| formula | symmetry | system | theory | remark | result |
|---|---|---|---|---|---|
| Zr substituting for Hf at the (-111) twin boundary in monoclinic HfO2 | - | charge 0, one solute atom per 1.32 nm² | PBEsol | not checked against measurements | Rice-Wang ΔW_sep per solute, no solute migration to a better surface site after cleavage (< 0 embrittling) 0.03 eV |
| lone In adatom at a square-microfaceted A step on Rh(111) | - | - | r2SCAN+rVV10 | the slab's magnetism may be an artefact | ΔE(terrace → step foot) -0.982 eV |
| In-Ga-O in the amorphous phase (In:Ga at. ratio 1:1) | - | O atom (bonded to 1 In and 2 Ga; 3.51 Å from the defect) at an O vacancy with one H 3.3 Å away (charge -1; as H on metal; the missing O was bonded to 1 In and 2 Ga; the metals nearest to the vacant site are In at 1.5 Å, Ga at 1.7 Å, Ga at 2.7 Å, Ga at 3.5 Å and In at 3.7 Å) | r2SCAN | not checked against measurements; a learned potential made the glass; metals trap two of the electrons, and in HSE06 such forms are almost never as stable as charge +1; without the cell's charged background, about 0.2 eV higher per unit of positive charge; with the core hole its sign may differ | initial-state O 1s core-level shift (CLS) from the mean O binding energy in the defect-free film -0.33 eV; initial-state O 1s core-level binding energy shift relative to the same atom in the defect-free structure -0.20 eV |
| Ge(111), with one H on each top Ge atom | - | etch step (*Ge)GeH(OH)2 + HCl(g) → *GeH + GeHCl(OH)2(g) (HCl breaking the last Ge-Ge back bond), 1.25 nm² cell | transition-state theory on RPBE//r2SCAN+rVV10 | r2SCAN+rVV10 missed its lab check on barriers | log10(r/s⁻¹) for barrier crossing per vacant site from the gas at 1 Torr and 25 °C -23.5; log10(r/s⁻¹) for barrier crossing per vacant site from the gas at 1 Torr and 250 °C -12.4; log10(r/s⁻¹) for barrier crossing per vacant site from the gas at 1 Torr and 600 °C -6.5 |
| clean C54 TiSi2(001) surface | - | C atom (bonded to 3 H and N; one of 8 alike) of intact adsorbed Ta(NMe2)5, adsorbed at an areal density of 0.64/nm² | r2SCAN ΔSCF on r2SCAN+rVV10 geometries | not checked against measurements; the thin slab distorts; the surface is metastable, as it has a lower form; at best metastable, as a reacted form is lower; the hole is probably overscreened in this small cell | C 1s BE shift (adsorbate-free surface WF added, ref. C bonded to 3 H and N in PDMAT gas) -1.07 eV; final-state (screening) part of the C 1s shift (relative to C bonded to 3 H and N in gaseous Ta(NMe2)5, after adding the adsorbate-free surface's work function) -1.91 eV |
| hydroxylated monoclinic ZrO2(001) slab carrying 7.5 bridging OH groups per square nanometer | - | gain peak (mostly the Mo-O stretch of O bonded to Mo) in the infrared difference spectrum (after less before, reacting groups only, field normal to the surface, 20 cm-1 line width) of the step O-H* + MoO2Cl2 → O-MoO2Cl* + HCl, 1.1 nm² surface cell | r2SCAN+rVV10 | such values missed their lab check in r2SCAN+rVV10; the product may have lower forms | harmonic normal-mode frequency 996 cm^-1 |
| Cl on O's site in amorphous In-Ga-Zn oxide (In:Ga:Zn = 4:2:3) | - | at an O site originally bonded to In at 2.05 Å, In at 2.10 Å, In at 2.11 Å | HISS | a learned potential made the glass; not checked against measurements; one site in one model; one of its charges may have a lower form; includes a lasting rearrangement of the glass | (+/−) level's depth below the conduction band minimum -0.71 eV |
| bare α-quartz SiO2(0001), closed by siloxane bridges | - | reaction Sn(NMe2)4 → Sn(NMe2)3* + NMe2* (dissociative adsorption), 1.44 nm² supercell | ωB97M-V//r2SCAN+rVV10 | not checked against measurements; another bond may react more easily; may be largely strain | E_rxn (product vs. separated reactants) 2.51 eV |
| wurtzite GaN | P63mc | In on Ga's site next to Mg on Ga's site, charge 0, spin 1/2, about C1 symmetry, nucleus: Ga with 4 N at 1.91 to 1.96 Å, 1.91 Å from the atom with the most spin, the 2nd highest in isotropic coupling's size of 3 such | PBEsol on HSE06 geometries | may not be the lowest state of this charge; the cell is far too small for this state; not a gapped ground state in this method; sensitive to the k-mesh | ⁶⁹Ga quadrupole coupling constant -12.0 MHz; Voronoi spin population of the atom 0.000 electrons |
| Al:ZrO2 (polar Pca2_1, 12.5% cation substitution, dopants clustered on adjacent sites, compensating vacancies on 3.12% of O sites) | - | Zr28Al4O62 cell at its equilibrium lattice parameters | r2SCAN+rVV10 | - | cell volume per cation 33.15 Å3; mean displacement of the anions along the polar axis from the cubic fluorite positions 0.223 Å |
| α-Al2O3 | R-3c, No. 167 | platinum interstitial, N↑ − N↓ equivalent to 0 μB at q = +2 and 1 μB at q = +1 | HSE06 | such barriers missed their lab check, and real ones can be far lower | classical e⁻ capture barrier (CCD curve crossing, q_initial = +2) 1.67 eV; Marcus activation energy for electron capture by the defect in charge state +2 0.72 eV; classical hole-capture energy barrier from the crossing of the configuration-coordinate curves, initial charge +1 0.75 eV; non-radiative hole-capture barrier by Marcus theory, starting from charge state +1 0.46 eV |
| Cl_O defect in a-In-Zn-O (In/Zn = 2/1) | - | O site, pre-substitution d(O–Zn) = 1.87 Å, d(O–In) = 2.04 Å, d(O–Zn) = 2.05 Å | HISS | a learned potential made the glass; not checked against measurements; one site in one model; one of its charges may have a lower form; includes a lasting rearrangement of the glass | (+/−) level's depth below the conduction band minimum -0.49 eV |
| antipolar Pbca-ZrO2 with 6.25% of the host cations replaced by lutetium and 1.56% of the oxygen sites left vacant to compensate | - | epitaxially strained to the (001) plane of the polar phase at -2% biaxial strain, in its own lowest-energy orientation, single Zr30Lu2O63 SQS | r2SCAN | not checked against measurements | energy referenced to the polar Pca21 film -36.0 meV per formula unit |
| amorphous In-Ga-Zn oxide (In:Ga:Zn = 1:3:6) | - | In atom (bonded to 6 O; 3.86 Å from the defect) at an O vacancy (charge 0; the missing O was bonded to 1 Ga and 3 Zn; nearest metals Zn at 1.7 Å, Zn at 1.7 Å, Zn at 1.9 Å, Ga at 2.1 Å and Ga at 3.3 Å) | HSE06 on r2SCAN geometries | such values missed their lab check, which had only other elements; a learned potential made the glass | ¹¹⁵In C_Q 184 MHz |
| Zr | P6_3/mmc, No. 194 | vacancy-mediated rhenium diffusion, occupying the Zr lattice site, associated with a missing Zr atom | RPBE on r2SCAN geometries | the same calculation in r2SCAN missed its lab check on differences between solutes | activation energy for diffusion including vacancy formation, thermal equilibrium vacancies 2.78 eV; activation energy for diffusion with a frozen-in vacancy concentration 0.72 eV |
| oxygen vacancy near the interface between amorphous Al2O3 and ZnO(11-20) | - | site with 2 Al and 1 Zn neighbors in amorphous Al2O3, 0.8 Å away from interface 2 | TASK | one site in one model; shallow levels aren't counted; includes a wider rearrangement of the stack; a lower structure may be missing | energetically favoured charge state with EF at the top of the ZnO valence band 2 e; stable defect charge state at EF = EC of ZnO 0.00 e |
| zero-bias MIM junction of FE ZrO2(001) (Pca2_1) with Mo(110) on both sides | - | 8 cation planes thick, bcc Mo strained to fit the film, abrupt single-domain model, polarization counted from cubic fluorite, with 1/2 O added for each outermost cation at its top interface, polarized away from the top interface | RPBE on r2SCAN+rVV10 geometries | not checked against measurements; includes any change in the interface's reconstruction | uncorrected ΔEox (stoichiometric → oxidised interface, vs. O2 at 0 K) -3.52 eV per O added |
| initially adsorbate-free Mo(100) slab with Cl added at an areal density of 5.1 nm⁻² | - | recoil ejection of MoCl from the surface, kick along the outward normal to the group MoCl as a whole with ligands that it shared with its neighbours, which has 9 Mo-Mo and 1 Cl-Mo bonds to the surface and whose Mo lies 2.12 Å below the highest atom, 0.79 nm² cell at 0 K | r2SCAN molecular dynamics | not checked against measurements | outward translational energy of desorbed MoCl (estimated, 8.187 eV recoil) 0.22 eV; outward translational energy of desorbed MoCl (estimated, 10.84 eV recoil) 3.04 eV |
| gas-phase metathesis reaction Mo(N(CH3)2)4 + Si2H6 ⟶ MoH(N(CH3)2)3 + CH3N(CH3)SiH2SiH3 | - | - | PW6B95-D3(BJ)//ωB97X-D3(BJ) (ωB97X-V for some structures) | not checked against measurements | TS enthalpy at 298 K vs. separated reactants (triplet path, step 2 of 2) 35.3 kJ mol⁻¹ |
| AlH(N(CH3)2) adsorbate on the Al/Ru-terminated (110) surface of RuAl | - | - | RPBE//rev-vdW-DF2 | the same calculation in rev-vdW-DF2 missed its lab check | E_f (vs. Al(s), CH4(g), NH3(g), H2(g)) 0.21 eV |
| cubic GaP | - | nitrogen-hydrogen pair (N_P–H_i), charge state -1 | r2SCAN | - | average Bader charge of 3 P atoms 4.6 Å from the defect center -0.81 e |
| an N dangling bond (backed by three Ga) with S in place of the N near the interface of SiO2 on the polar faces of GaN | - | 1.1 Å into the GaN from interface 2, the N face, (000-1), of GaN against SiO2 | HSE06 | one site in one model; this method missed its lab check | isotropic HFCC (17O) of the atom with the largest spin population, charge state +1 -49.2 MHz |
| pristine Ru(0001) | - | C atom (bonded to 3 C and Hf) of intact adsorbed Hf(MeCp)2Me(OMe), adsorbed at an areal density of 0.63/nm² | r2SCAN+rVV10 | partly dissociated, with a bond stretched by over 18%; at best metastable, as a reacted form is lower | shortest C-C bond distance 1.40 Å; longest C–C bond length 1.49 Å; bond distance R(C–Hf) 2.57 Å; height along the surface normal, measured from the adsorbate-free slab's topmost heavy atom 3.5 Å |
| OH on Cl/Ir(111) at an Cl precoverage of 7.8 atoms/nm² | - | supercell area of 1.03 nm² | rev-vdW-DF2 | this method missed its lab check on clean surfaces; the layer rearranges into a higher form than its reference, and a lower one may exist; the search may have missed a lower arrangement of the layer | E_f (vs. H2O(g), H2(g)) 0.49 eV; E_ads − E_ads(clean surface), positive if weaker 0.29 eV |